When a Lu<sub>Hf</sub> center in monoclinic hafnium dioxide [P2<sub>1</sub>/c] (net spin 2 μB at charge +1 and 1 μB at charge 0) is calculated with DD-r2SCAN (remark: the same atoms are lower as another defect), the mass-weighted displacement ΔQ between the charge states (+1/0) is 3.26 amu^½ Å and the largest displacement of an atom between the charge states (+1/0) is 0.16 Å.